WPt6Cu in P4/mmm, palladium at the platinum position (next to 4 Cu and 8 Pt), site fraction 1/24 / HSE06 / D(E) averaged from about 0.4 eV below to about 0.4 eV above E_F: 0.446 states/eV per atom
ScHf2Zn9 in C2/m / r2SCAN / D(E) averaged from about 0.4 eV below to about 0.4 eV above E_F: 0.586 states/eV per atom
Zr2V3Pt in P6_3/mmc / r2SCAN / D(E) averaged from about 0.4 eV below to about 0.4 eV above E_F: 0.918 states/eV per atom
Rh3Ga5 in P-1, mercury at the gallium position (site 2 of 5), site fraction 1/20 / PBEsol / D(E) averaged from about 0.4 eV below to about 0.4 eV above E_F: 0.292 states/eV per atom